- TiBr<sub>2</sub>Cl<sub>2</sub> (space group C2): PBE+D3(BJ) volume 27.0 Å³/atom
- Ta<sub>2</sub>ZrC<sub>3</sub> (10-10) (space group P-3m1), 11.0 Å thick: DFT-PBEsol surface energy 3.96 J/m2